{"compound": "Ru(acac)2(CO)2/O2 thermal ALD process for Ru on Ru(10-15)", "system": "doses: 10 Pa for 2 s then 100 Pa for 10 s, with 5 s purges, acac: acetylacetonate", "method": "a mean-field microkinetic model on rev-vdW-DF2 (worse than guessing on published processes)", "remark": "this model missed its lab check; every site acts as a step edge in the model; the precursor already loosens a ligand as it lands; the model has no sink for the precursor's carbon, so any that stays limits growth; no sign that the precursor is stable; saturation is unsure, as dense layers rebuild the surface; rests on which adsorbates are assumed to crowd each other; the precursor may go on decomposing, so the real window may end far lower; the film may be impure", "upper edge of the ALD window within the scanned range of 50 to 400 °C [°C]": 400}
{"compound": "Rh thermal ALD on Rh(111) with Rh(acac)(CO)2 as the precursor and H2O as the co-reactant", "system": "doses: 10 Pa for 2 s then 100 Pa for 10 s, with 5 s purges, acac: acetylacetonate", "method": "a mean-field microkinetic model on RPBE//rev-vdW-DF2 (worse than guessing on published processes)", "remark": "this model missed its lab check; the model has no sink for the precursor's carbon, so any that stays limits growth; no sign that the precursor is stable; saturation is unsure, as dense layers rebuild the surface; near this end, a gap in growth may be false, as a full layer can jam in the model", "upper edge of the ALD window within the scanned range of 50 to 400 °C [°C]": 350}
{"compound": "thermal ALD of Mo on Mo(110) from Mo(PhEt)2, then O2, then CH3OH", "system": "doses: 10 Pa for 2 s then 100 Pa for 10 s then 100 Pa for 10 s, with 5 s purges, PhEt: ethylbenzene", "method": "a mean-field microkinetic model on rev-vdW-DF2 (worse than guessing on published processes)", "remark": "this model missed its lab check; the model has no sink for the precursor's carbon, so any that stays limits growth; no sign that the precursor is stable; saturation is unsure, as dense layers rebuild the surface; rests on which adsorbates are assumed to crowd each other; the precursor may go on decomposing, so the real window may end far lower; the film may be impure", "upper edge of the ALD window within the scanned range of 50 to 400 °C [°C]": 225}